Calculated properties

[r2SCAN] B4 ZnO, Mo_Zn defect, charge +2, 2 unpaired electrons (remark: its structure depends on the supercell's size): d_Mo–O (3 nearest O) = 1.93 Å, d(Mo–O) for the 4th nearest O atom = 2.09 Å, d(Mo–O) for the 5th nearest O atom = 2.23 Å